Simulation summary

Compound & Space group & Case & Method & Remark & Result \\
\hline
K2Zn3InAs4 & Cm & - & r²SCAN+rVV10 & - & ρ 4.71 g/cm³; energy relative to the most stable decomposition products 22 meV/atom; energy of cohesion 2.63 eV atom⁻¹; N(EF) 0.20 per eV per atom \\
Rb2O & P-6 & - & the Bethe-Salpeter equation (on r²SCAN's bands) & - & Eb^BSE (lowest singlet exciton) 0.470 eV; E(first non-dark singlet) − E(S1) 0.000 meV; energy of the lowest singlet exciton relative to the lowest triplet 39.0 meV \\
Cr2CuH2 & I4/mmm & - & GGA-PBEsol & - & net magnetization 0.00 Bohr magnetons per atom \\
SnGeS2 & Pmc21 & - & HSE06 hybrid DFT & - & calculated band gap Eg 1.30 eV \\
KTlOF2 & P4/mmm & - & r2SCAN meta-GGA & - & formation energy from the elements -1.91 eV atom⁻¹ \\
Mn3Fe2F12 & R-3c & - & r²SCAN+U & - & formation energy from the elements -2.70 eV atom⁻¹ \\
Cs2TlSrBr5 & P-1 & - & r2SCAN meta-GGA & - & ρ 3.71 g/cm³; energy relative to the most stable decomposition products 55 meV/atom; energy of cohesion 3.21 eV atom⁻¹ \\
double perovskite strontium aluminum tantalate & - & - & r2SCAN meta-GGA & - & ρ 6.74 g/cm³; energy relative to the most stable decomposition products -55 meV/atom; energy of cohesion 6.59 eV atom⁻¹ \\
CsCoFeO4 & P63 & transition: Curie & LDA force theorem, mean field & - & TC (MFA, magnetic force theorem) 2579 K \\
Pb2BeO3 & R32 & - & r²SCAN+rVV10 & - & net magnetization 0.00 Bohr magnetons per atom \\
NaSc2I6 & P3 & - & r²SCAN+rVV10 & - & calculated band gap Eg 0.81 eV \\
Lu2B3 & Cmcm & - & r2SCAN meta-GGA & - & formation energy from the elements -0.63 eV atom⁻¹ \\
Na2C2 (sodium carbide) & I41/acd & - & r2SCAN meta-GGA & - & net magnetization 0.00 Bohr magnetons per atom \\
KPbAlO4 & I-4 & - & GGA-PBE & - & ρ 4.16 g/cm³; energy relative to the most stable decomposition products 61 meV/atom; energy of cohesion 4.55 eV atom⁻¹ \\
Cs3LiCd2Sn2 & C2/m & - & r2SCAN meta-GGA & - & atomic volume 42.2 Å3/atom \\
Na3MoF6 & Fm-3m & - & r²SCAN+U & the magnetic order is undecided & net magnetization 0.30 Bohr magnetons per atom \\
InCl (indium(I) chloride) & Cmcm & - & DD-RSH-CAM with spin-orbit coupling & - & calculated DD-RSH-CAM minimum direct gap minus fundamental gap 0.13 eV \\
AcMnSi & P4/nmm & - & r²SCAN with spin-orbit coupling in second variation & - & r2SCAN orbital moment on the atom with the largest magnetic moment -0.018 Bohr magnetons \\
CaB2C6 & Cmmm & - & r2SCAN meta-GGA & - & net magnetization 0.00 Bohr magnetons per atom \\
CsMgFeSeS2 & Cmcm & - & r²SCAN+rVV10 & - & ρ 3.76 g/cm³; energy of cohesion 3.89 eV atom⁻¹ \\
CsKMo2F6 & F-43m & - & r²SCAN+U & - & atomic volume 19.1 Å3/atom \\
Pb2PtI6 & P21/c & - & r2SCAN meta-GGA & - & net magnetization 0.00 Bohr magnetons per atom \\
BiBr & C2/m & - & vdW-DF-cx & - & ρ 7.00 g/cm³; energy relative to the most stable decomposition products 33 meV/atom \\
Y2FeCo3 & P63/mmc & - & GGA-PBE & - & maximum local moment m_max 2.37 Bohr magnetons; saturation magnetic polarisation Js 0.61 T; abs(P(EF)) 56 %; ferromagnetic stabilization energy relative to the lowest competing magnetic order 12 meV per magnetic atom \\